Al2NiRh (P4/mmm)
functional: MACE-MPA-0 (machine-learned potential)
lowest optical phonon at the zone centre (negative if imaginary): 130.0 cm⁻¹

ordered AlAs0.5Sb0.5 (P3m1)
functional: DFT (LDA)
lowest optical phonon at the zone centre (negative if imaginary): 40.42 cm⁻¹

WTaB2 (R-3m)
functional: PET-OMAD-S (machine-learned potential)
lowest optical phonon at the zone centre (negative if imaginary): 114.5 cm⁻¹

θ-TaN (P-6m2), ε_[1-100] = +1.6%, uniaxial
functional: DFT-PBEsol
lowest optical phonon at the zone centre (negative if imaginary): 514.9 cm⁻¹

CdI2-type MgBr2, (0001) in-plane biaxial strain of +0.5%
functional: PET-MAD-S 1.6+D3(BJ) (machine-learned potential)
lowest optical phonon at the zone centre (negative if imaginary): 98.34 cm⁻¹

wurtzite InP (P63mc), +0.8% uniaxial strain along [1-100]
functional: DFT-PBE
lowest optical phonon at the zone centre (negative if imaginary): 46.72 cm⁻¹

Ti3NbSi2Ge2 (Pmmm)
functional: MACE-MPA-0 (machine-learned potential)
lowest optical phonon at the zone centre (negative if imaginary): 35.59 cm⁻¹

4H-Ge (P6_3/mmc), (0001) in-plane biaxial strain of -1.5%
functional: DFT-PBEsol
lowest optical phonon at the zone centre (negative if imaginary): 46.27 cm⁻¹

GaB3As2Sb2 (P3m1)
functional: SevenNet-0 (machine-learned potential)
lowest optical phonon at the zone centre (negative if imaginary): 41.67 cm⁻¹

CdMg2Ba3B3O9F3 (R3)
functional: SevenNet-0 (machine-learned potential)
lowest optical phonon at the zone centre (negative if imaginary): 42.51 cm⁻¹

AlInAsSb (R3m)
functional: SevenNet-0 (machine-learned potential)
lowest optical phonon at the zone centre (negative if imaginary): 57.09 cm⁻¹

Al3P2As (P3m1), (10-10) biaxial strain, ε∥ = +2.25%, ε⊥ = 0
functional: GFN1-xTB (tight binding)
lowest optical phonon at the zone centre (negative if imaginary): 64.39 cm⁻¹